Calculated properties

Compound; Space group; System; Method; Remark; Result
wurtzite GaN; P63mc; Ge on N's site, net spin 0 μB at charge +5 and 1 μB at charge +4, in a metastable form at charge +4; HISS; "it has rearranged away from the named sites; the same atoms are lower as another defect; one charge is never the lowest (negative U); an unsure charge correction; the carrier changes its orbital on the way; such barriers missed their lab check, and real ones can be far lower"; "Marcus-theory energy barrier to electron capture, initial charge +5 0.24 eV; classical h⁺ capture barrier (CCD curve crossing, q_initial = +4) 0.01 eV; nonradiative hole capture barrier in the Marcus approximation, charge state +4 before capture 0.01 eV"
the gas-phase reaction W(CO)5(NH3) → W(CO)5 + NH3; -; -; a collision-limit estimate on ωB97M-V//PBE0-D3(BJ); not checked against measurements; "upper bound on log10(k∞/s⁻¹) at 200 °C 2.7; upper bound on log10(k∞/s⁻¹) at 300 °C 5.3; upper bound on log10(k∞/s⁻¹) at 400 °C 7.1"